We ran MACE-MPA-0 (machine-learned potential) on Pt₃AgSi₆ (space group R3̄m, rhombohedral) and found that its elastic constant C44 is 7.50 GPa, its Poisson's ratio (Hill average) is 0.437, its longitudinal speed of sound in a polycrystal is 3.959 km/s, its transverse speed of sound in a polycrystal is 1.321 km/s and its elastic Debye temperature is 174.6 K.
When Ti₃Ir (space group Immm, orthorhombic) is calculated with RPA@PBEsol (remark: doubtful: it includes the strain energy of another functional's geometry), the formation energy is -0.5 eV/atom.
We ran MACE-MPA-0 (machine-learned potential) on CoIr2Ni3Si6 (space group P4mm) (remark: without LO-TO splitting) and found that its highest zone-center phonon frequency is 351 cm-1.
When K₂MnS₂ (space group Ibam, orthorhombic) (+1.5% uniaxial strain along [100]) is calculated with LAK, the computed band gap is 2.2 eV.
When Mn₅Pt₄Au (space group P4/mmm, tetragonal) is calculated with r²SCAN (remark: not the ground state), the volume is 15 Å³/atom.
When In₂Sn (space group Fm3̄m, cubic) is calculated with GGA-PBEsol, the volume is 30 Å³/atom.
We ran PET-OMat-S (machine-learned potential) on LaPtSn₂Si (space group I4mm, tetragonal) and found that its volume is 23 Å³/atom.
We ran SCAN on SrCaMo2O8 (space group I-4) (remark: doubtful: it includes the strain energy of another functional's geometry) and found that its formation energy is -2.8 eV/atom.
We ran GGA-PBEsol on NbVTi2O8 (space group C222) (on the lattice of NbWTi2O8) and found that its net magnetic moment is 0.2 μB/atom.
We ran r2SCAN+rVV10 on Ti₂ZrMoSe₈ (space group P2/m, monoclinic) (remark: doubtful) and found that its shear modulus (Hill average) is 24.07 GPa, its Young's modulus (Hill average) is 58.99 GPa and its Poisson's ratio (Hill average) is 0.226.
When C2H6O2 (space group P212121) is calculated with MACE-MPA-0+D3(BJ) (machine-learned potential), the volume is 9 Å³/atom.
We ran GGA-PBEsol on Au₆Ag₅ (space group Immm, orthorhombic) (on the lattice of Au6Cu5) and found that its density of states within about 0.4 eV of the Fermi level is 0.257 states/eV per atom.